Simulation summary

Task: estimate the PBEsol result for a sheet of MgCdCl4 (+1% uniaxial strain in its plane, at right angles to a shortest lattice vector).
Answer: lateral strain ε_lat (in-plane) -0.300 %

Q: What does r2SCAN give for a sheet of W2MoS3Se3 (+2.4% uniaxial strain in its plane, at right angles to a shortest lattice vector)?
A: The lateral strain ε_lat (in-plane) is -0.499 %.

Task: estimate the PBEsol result for a sheet of SnGeBi4Te8 (-1% uniaxial strain in its plane, at right angles to a shortest lattice vector).
Answer: lateral strain ε_lat (in-plane) 0.274 %

Q: What does PBEsol give for a two-dimensional crystal of WMoSe4 (uniaxial strain of +0.8% parallel to the shortest primitive vector)?
A: The lateral strain ε_lat (in-plane) is -0.157 %.

Q: What does LDA give for a two-dimensional crystal of Zr2SnPtSe8 (uniaxial strain of -1.6% parallel to the shortest primitive vector)?
A: The lateral strain ε_lat (in-plane) is 0.429 %.

Q: What does PBEsol give for a two-dimensional crystal of ZrSnS4 (uniaxial strain εyy = +3%, y in-plane and ⊥ shortest lattice vector)?
A: The lateral strain ε_lat (in-plane) is -0.485 %.

Task: estimate the PBE result for a two-dimensional crystal of Bi3SbTe6 (uniaxial strain of -2.4% parallel to the shortest primitive vector).
Answer: lateral strain ε_lat (in-plane) 0.586 %

Q: What does PBEsol give for a two-dimensional crystal of MnI2 (uniaxial strain of -2% parallel to the shortest primitive vector)?
A: The lateral strain ε_lat (in-plane) is 0.560 %.